Calculated properties

Hg₂Be₄Se₃Te₃ [No. 156] was studied in PET-OMat-S (machine-learned potential), where its enthalpy of formation equals -0.33 eV atom⁻¹. NaCuIn₂Se₄ [No. 39] was studied in vdW-DF-C09, where its enthalpy of formation equals -0.51 eV atom⁻¹. LuMn₆Se₈ [No. 225] was studied in DFT (PBEsol) (remark: not the ground state), where its enthalpy of formation equals -0.22 eV atom⁻¹. Within DFT (PBEsol), PbGeAs₂ [No. 122] is found to have an enthalpy of formation of 0.12 eV atom⁻¹. Zr₂PdNi₃Al₂ [No. 156] was studied in hybrid DFT (HSE06) (remark: doubtful: it includes the strain energy of another functional's geometry), where its enthalpy of formation equals -0.74 eV atom⁻¹. MnFe2Al [P4/mmm] was studied in DFT (r2SCAN) (remark: doubtful), where its enthalpy of formation equals -0.16 eV atom⁻¹. Within hybrid DFT (HSE06), Fe₇Pd [No. 47] (remark: doubtful: it includes the strain energy of another functional's geometry) is found to have an enthalpy of formation of -0.04 eV atom⁻¹. Within hybrid DFT (HSE06), Au₃BrI₂ [No. 44] (remark: doubtful: it includes the strain energy of another functional's geometry) is found to have an enthalpy of formation of -0.07 eV atom⁻¹. Within r2SCAN-L, Cu5In2 [Cccm] (remark: doubtful: it includes the strain energy of another functional's geometry) is found to have an enthalpy of formation of 0.00 eV atom⁻¹. SrAg5 [F-43m] was studied in MS-PBEl, where its enthalpy of formation equals -0.15 eV atom⁻¹. Within DFT (r2SCAN), BiSbOSe₂ [No. 36] is found to have an enthalpy of formation of -0.60 eV atom⁻¹. Zr₂CoRuSi₂ [No. 12] was studied in DFT (r2SCAN), where its enthalpy of formation equals -0.85 eV atom⁻¹.